r²SCAN+rVV10 run on amorphous H12Si108 (a-Si:H, 10 at.% H), reaction Si-H + NH3 → Si-NH2 + H2 of one molecule with one Si-H bond, at a 1.5 Å bond chosen as representative, where the Si under attack has one H neighbor at 1.50 Å and three Si at 2.30, 2.32 and 2.32 Å, and the leaving H is bound to 1 Si (remark: a learned potential made the glass) finished: calculated gap of the cell at Γ (before the molecule comes) = 1.25 eV, calculated gap of the cell at Γ (with the molecule beside it, before it reacts) = 1.07 eV, calculated gap of the cell at Γ (in the product) = 1.25 eV
DFT-r2SCAN run on grain-boundary diffusion of Al along the (11-21)[1-100] symmetric tilt boundary of hcp Ru (remark: this method missed its lab check) finished: activation energy including any defect formation (along [1-100]) = 3.19 eV, activation energy including any defect formation (along [11-2-6]) = 3.19 eV, activation energy in the easiest direction minus the bulk's = -1.56 eV, activation energy in the easiest direction minus the bulk's, plus the segregation energy = -2.14 eV
DFT-r2SCAN run on zinc-blende GaAs (F-43m), Mo on Ga's site, net spin 2 μB at charge +1 and 1 μB at charge 0 (remark: the spin is unsure; such values missed their lab check) finished: emission width at 0 K (electron capture at charge +1) = 0.09 eV, emission width at 0 K (hole capture at charge 0) = 0.09 eV
r²SCAN+rVV10 run on monolayer NbOClBr (NbOI2 type, ordered Cl/Br bridges, metals paired across the chlorine bridges), initialized with a polar distortion and relaxed (remark: not checked against measurements) finished: lattice constant along the metal-oxygen chain axis = 3.867 Å, lattice constant along the halogen-bridged axis = 6.873 Å, thickness between its outer atomic planes = 3.91 Å, metal dimerization (long minus short metal-metal distance across the halogen bridges) = 1.015 Å, in-plane 2D polarization = 136 pC/m, effective charge of a metal atom over its polar displacement = 9.8 e
DFT-r2SCAN run on non-crystalline In–Ga–Zn oxide with [In]:[Ga]:[Zn] = 1:4:1, Ga atom (bonded to 5 O; 2.49 Å from the defect) at interstitial H (charge -1; as a hydroxyl; nearest metals Ga at 2.5 Å, Zn at 2.7 Å, In at 2.7 Å, Ga at 3.0 Å and In at 3.0 Å) (remark: not checked against measurements; a learned potential made the glass; it may ionize in a larger cell; metals trap two of the electrons, and in HSE06 such forms are almost never as stable as charge +1; includes a lasting rearrangement of the glass; without the cell's charged background, about 0.2 eV higher per unit of positive charge; with the core hole its sign may differ) finished: initial-state Ga 1s binding-energy shift (relative to its element's mean in the defect-free film) = 0.27 eV, initial-state Ga 1s binding-energy shift (relative to the same atom without the defect) = -0.07 eV
DFT-HSE06 run on regular Ge-O bond near the HfO2/Ge(001) interface, 0.0 Å into the Ge from interface 1, the upper (001) face of Ge against HfO2, total charge 0, reaction: Ge-O + H2 → Ge-H + H-O (remark: one path at one site in one model; the bonds that change differ from those named; an end point may not be fully relaxed; the path dips below its start; not checked against measurements) finished: energy of the initial state relative to the neutral site alone and H2 in the gas = 0.22 eV
rev-vdW-DF2 run on inward diffusive transport of C at the mixed Al–Ru termination of RuAl(110), C coverage 1.3 × 10¹⁴ cm⁻², on-surface → subsurface (to 2.15 Å depth), lowest-energy site for each (remark: not checked against measurements) finished: overall barrier (without zero-point energy) = 1.15 eV, zero-point correction to the barrier = 0 eV, rate prefactor (300 °C) = 3.1e+12 s⁻¹
r²SCAN+rVV10 run on a shorted capacitor of wurtzite ZnO (0001) between Ta(110) electrodes, 8 cation planes thick, bcc Ta strained to fit the film, single domain (remark: not checked against measurements; an electrode reconstructed; an interface reacted; a band edge is near the Fermi level in r2SCAN+rVV10, so carriers may spill into the film) finished: out-of-plane polarization in the film's middle as a share of the bulk's = 102 %
ωB97M-V/C-PCM//B3LYP-D4 run on F⁻ attack on the Si-N bond of SiF2-NH in the SiF2NH(SiH2NH) ring, a silicon nitride cluster model, in water, 3 additional explicit water molecules, 1 M etchant, associative mechanism (remark: this method missed its lab check; ωB97M-V's Si-N barriers are far below those from measured etch rates) finished: Gibbs energy barrier at 25 °C (largest rise from the reactants or any minimum reached first) = 33.8 kJ/mol, log10 of the Eyring rate per bond in s⁻¹ (25 °C, 1 mol/L of etchant) = 6.9
DFT-r2SCAN run on low-density non-crystalline InGaZnO4 (mass density 5.24 g/cm³), O atom (bonded to 1 In and 2 Ga; 2.55 Å from the defect) at an O vacancy with one H 2.1 Å away (charge -1; as H on metal; the missing O was bonded to 2 Ga and 1 Zn; the metals nearest to the vacant site are Ga at 1.4 Å, Ga at 1.4 Å, Zn at 1.9 Å, Ga at 3.8 Å and In at 3.8 Å) (remark: not checked against measurements; a learned potential made the glass; metals trap two of the electrons, and in HSE06 such forms are almost never as stable as charge +1; without the cell's charged background, about 0.2 eV higher per unit of positive charge; with the core hole its sign may differ) finished: initial-state O 1s binding-energy shift (relative to its element's mean in the defect-free film) = 0.02 eV, initial-state O 1s binding-energy shift (relative to the same atom without the defect) = -0.15 eV
DFT-r2SCAN run on Hf1 O4 Zr1 (Pc), Sb_Hf center, overall spin moment 1 μB when the defect charge is -2, 0 μB when it is -3, metastable arrangement when it is -3 (remark: one charge is never the lowest (negative U); the same atoms are lower as another defect; the host also self-traps holes; such values missed their lab check) finished: emission width at 0 K (hole capture at charge -3) = 0.44 eV
r²SCAN+rVV10//rev-vdW-DF2 run on the reaction Ir(CH2CHCH2)3* → Ir(CH2CHCH2)2(CH2CCH2)* + H* on Ir(111) precovered with 7.4 O per nm², 1.61 nm² cell (remark: the same calculation in rev-vdW-DF2 missed its lab check on clean surfaces' barriers; the barrier may be far too high, as the path may not begin at the reactant's lowest pose; any barrier to entering the layer is left out) finished: energy of the transition state relative to the gas-phase reactant = -0.95 eV
r²SCAN+rVV10 run on α-In2Se3-type monolayer of GaInTe3 (Te-Ga-Te-In-Te from the bottom), AbBaC-stacked polar form on its own relaxed lattice, the reference polar form having its fourfold metal below (remark: not checked against measurements; the gap closes away from the polar form, so it's sensitive to the k-mesh) finished: energy relative to the polar form = 10.44 meV per 5-atom cell
BEEF-vdW on rev-vdW-DF2 geometries run on clean (101) facet of anatase-phase TiO2, ordered monolayer of the thiol C6H5F9S (R-SH → RS* + H*, R = 1H,1H,2H,2H-perfluorohexyl, H* on a surface anion), 3.45 molecules/nm², 2 per cell (remark: this kind of calculation missed its lab check; such changes were mostly too negative; protons moved, so the layer isn't quite the equation's product) finished: change in work function on coating (the step in the vacuum level, with no band bending) = -0.52 eV
r²SCAN-D4/SMD//B3LYP-D4 run on the aqueous cleavage of the In-O bond of [In(OH)3-OSi(OH)3]⁻ (a cluster model of a silicate of In) by H2O2 (keeping its O-O bond), 3 further explicit waters, etchant at 1 mol/L, a path on which the metal first binds the new group (remark: this method missed its lab check; the metal has fewer neighbors than in many solids, so may react far more easily than its film; the metal may hold too few waters; ωB97M-V's barriers on metals are below measured ones; forms with a further bridge, which can be much lower, were left out) finished: Gibbs energy barrier at 25 °C (largest rise from the reactants or any minimum reached first) = 39.5 kJ/mol, log10 of the Eyring rate per bond in s⁻¹ (25 °C, 1 mol/L of etchant) = 5.9
PBEsol on HSE06 geometries run on BN (F-43m), Co on B's site, charge 0, spin 1, about Cs symmetry, nucleus: B with 4 N at 1.51 to 1.57 Å, 2.63 Å from the atom with the most spin finished: isotropic ¹¹B hyperfine coupling a = 0.73 MHz, axial ¹¹B hyperfine coupling b (A∥ = a + 2b) = 1.03 MHz, quadrupole coupling eQVzz/h of ¹¹B = 0.23 MHz, net spin on the atom (in its Voronoi cell) = 0.010 electrons
RPBE on r²SCAN+rVV10 geometries run on lone Sc adatom on a suspended h-BN sheet, one layer thick, with a tetravacancy of one N and its three neighbours, its 6 edge atoms each saturated with one H (remark: not checked against measurements; a trap on the path costs more to leave) finished: barrier to pass through the sheet from where it lands = 0.93 eV
LAK on r²SCAN geometries run on non-crystalline In–Ga–Zn oxide with [In]:[Ga]:[Zn] = 2:1:2, Ga atom (bonded to 4 O; 2.67 Å from the defect) at an O vacancy with one H 3.5 Å away (charge -1; as H on metal; the missing O was bonded to 2 In and 1 Zn; the metals nearest to the vacant site are In at 1.6 Å, Zn at 1.7 Å, Zn at 1.8 Å, In at 3.6 Å and Zn at 4.0 Å) (remark: such values missed their lab check; a learned potential made the glass; metals trap two of the electrons, and in HSE06 such forms are almost never as stable as charge +1) finished: quadrupole coupling C_Q of ⁷¹Ga = 15.0 MHz
ωB97X-D3(BJ) run on gas-phase reaction Hf(N(CH3)2)3Cp + Si(NH2)4 → Hf(N(CH3)2)3(NH2) + Si(NH2)3(cyclo[CHCHCHCHCH]), second reactant: a molecular model of an amino group; surface modeled: silicon nitride finished: reaction entropy at 298 K and 1 bar = 67.4 J/(mol K), zero-point contribution to the reaction enthalpy = -11.9 kJ/mol
DFT-HSE06 run on an O vacancy holding one H in amorphous In-Sn oxide (In:Sn = 1:1), mean over sites, Fermi level at the conduction band minimum, against ½O2 and ½H2 (remark: a learned potential made the glass; not checked against measurements) finished: formation energy (charge +1) = 2.65 eV
DFT-r2SCAN run on a-In-Ga-O (cation ratio In:Ga = 2:1), O atom (bonded to 1 In and 2 Ga; 2.85 Å from the defect) at an O vacancy (charge +2; the missing O was bonded to 1 In and 2 Ga; nearest metals Ga at 2.6 Å, In at 2.7 Å, In at 2.9 Å, Ga at 2.9 Å and Ga at 3.5 Å) (remark: not checked against measurements; a learned potential made the glass; includes a lasting rearrangement of the glass; without the cell's charged background, about 0.2 eV higher per unit of positive charge; with the core hole its sign may differ) finished: initial-state O 1s binding-energy shift (relative to its element's mean in the defect-free film) = 0.55 eV, initial-state O 1s binding-energy shift (relative to the same atom without the defect) = 0.00 eV
harmonic transition-state theory on rev-vdW-DF2 run on reaction Ta(NH3)Cp(CO)2* → Ta(NH2)Cp(CO)2* + H* on N-terminated ε-TaN(10-11) (remark: this method missed its lab check on barriers; a bond is so stretched that an adsorbate may be little more than its pieces; a pose with a barely broken bond is lower) finished: log10 of the forward rate constant in s⁻¹ (200 °C) = 6.6, log10 of the forward rate constant in s⁻¹ (300 °C) = 7.6, log10 of the forward rate constant in s⁻¹ (400 °C) = 8.3
rev-vdW-DF2 run on elementary step SiHCl3* → SiHCl2* + Cl* on tetragonal WSi2(112) (Si termination) with CO pre-adsorbed at 9.6 per nm², 1.24 nm² of surface per periodic cell (remark: this method missed its lab check on clean surfaces' barriers; the layer has a lower arrangement that the search missed; the surface itself rearranges; counts from the reactant's rearranged layer; the top may be too high, as its layer is in a higher form than the reactant's; the search may have missed a lower arrangement of the layer; may include a further rebuilding of the surface; the layer is metastable) finished: energy of the transition state relative to the gas-phase reactant = 0.78 eV
r²SCAN ΔSCF on r²SCAN+rVV10 geometries run on hydroxylated monoclinic HfO2 (-111) facet with 2.3 terminal OH and 2.3 μ-OH groups per nm², C atom (in C5CrO5; bonded to O and Cr; C-O 1.14 Å, C-Cr 1.93 Å; one of 4 alike) of the adsorbed product of the step Cr(CO)6 → Cr(CO)5* + CO, surface concentration Γ = 0.76 nm⁻² (remark: its lab check passed, but had no case like this; the product may have lower forms; less sure, as electrons probably drifted into a level that the hole pulls down) finished: core-level C 1s binding energy (from the vacuum level of the adsorbate-free surface, calibrated to one measured line) = 292.37 eV